Simulation summary

According to r2SCAN-D4//ωB97X-D3(BJ), the gas-phase dissociative ionization e⁻ + InMe2(SH) → InMe(SH)⁺ + CH3 + 2 e⁻ (remark: not checked against measurements) has a thermochemical onset at 0 K of 9.01 eV.
According to PBE0-D3(BJ), the gas-phase reaction Ru(C6H6)(C4H6) → Ru(C6H6) + butadiene (C4H6: butadiene) (remark: not checked against measurements) has a bond strength as the dissociation enthalpy at T = 298 K of 342.5 kJ/mol and a ΔS(298 K, 1 bar) for the reaction of 199 J/(mol K).